Calculated properties

Ag2CdSiSe2S2 [#5] | DFT-r2SCAN | bulk modulus K: 56 GPa
Pb5MgTi2Nb2O15 [Cm] | DFT-r2SCAN | heat of formation: -2.40 eV/atom
orthorhombic chromium vanadate, (112) slab | the study of adsorption in HSE06 (starting from r2SCAN's structures) | ΔE_H* (HSE06): -1.07 eV
La3SbTe2 [Immm], neutral Te vacancy, Te-rich | r2SCAN+rVV10 | E_form: 4.64 eV
barium orthoborate [#167], (0001) slab | DFT-r2SCAN | Ead of H2O on a metal(loid) cation: -1.01 eV | Ead of NH3 on a metal(loid) cation: -0.60 eV | E_ads(H2O) − E_ads(NH3) on a metal or metalloid ion: -0.41 eV
Cu2ZnSnTe2Se2 [P1], (02-1) surface | DFT-r2SCAN (remark: may be polar) | surface energy γ: 0.42 J/m^2
In4SnSb4 [#87] | r2SCAN+rVV10 | density: 7.07 g/cm^3 | E_compound − E_competing phases: 287 meV/atom | crystal binding energy relative to isolated atoms: 2.70 eV/atom | DOS at the Fermi level: 0.56 per eV per atom
MnP4O11 [P-1] | r2SCAN+U | heat of formation: -2.35 eV/atom